Simulation summary

Crystal & Symmetry & System & Method & Electron effective mass [electron masses] \\
\hline
wurtzite AlN & No. 186 & [11-20] axis strained uniaxially by +1% & DFT (r2SCAN) & 0.31 \\